First-principles data

Formula & Symmetry & Theory & Remark & E_f [eV atom⁻¹] \\
\hline
hexagonal La3MnSb5 & No. 193 & r2SCAN & doubtful: it includes the strain energy of another functional's geometry & -0.99 \\